Computed values

Compound & Case & Theory & Remark & Fermi level above the conduction band edge (undoped host with as many electrons in rigid bands) [eV] & Density of states at the Fermi level (undoped host with as many electrons in rigid bands) [per eV per cm³] \\
\hline
cubic SrTiO$_{3}$ (Pm-3m) containing 2.1×10²¹ cm⁻³ substitutional Ta on Ti sites (12.5% site fraction) & periodic array of neutral dopants, at the undoped r2SCAN lattice, no spin-orbit coupling & DFT-r2SCAN & not checked against measurements; forms that distort the whole host were lower & 0.220 & 1.6e+22 \\
I-doped ZnTe (F-43m, 6.25% of Te sites substituted, 1.1×10²¹ cm⁻³) & periodic array of neutral dopants, at the undoped r2SCAN+rVV10 lattice, no spin-orbit coupling & TASK on r²SCAN geometries & not checked against measurements & 0.592 & 6.2e+21 \\
Se-doped 3C-SiC (F-43m) with 6.25% of the C sites substituted (3.0×10²¹ cm⁻³) & periodic array of neutral dopants, at the undoped r2SCAN lattice, no spin-orbit coupling & DFT-r2SCAN & not checked against measurements & 1.404 & 8.1e+21 \\
β-Ga$_{2}$O$_{3}$:Ta (C2/m, [Ta] = 9.5×10²⁰ cm⁻³, on 2.5% of Ga sites) & periodic array of neutral dopants, site beside 6 O, at the undoped r2SCAN lattice, site symmetry m, no spin-orbit coupling & DFT-r2SCAN & not checked against measurements & 1.043 & 1.7e+21 \\